First-principles data

RPBE predicts that O_i at the bcc Mo Σ33 (-2 -13 5)/(-3 -3 2) asymmetric boundary (33.6°) (site 28 of 90, sorted from most to least stable with an ML potential, 0.72 solute atoms nm⁻²) (remark: not checked against measurements) has a segregation energy from its most stable site in bulk Mo (negative if bound) of -1.95 eV.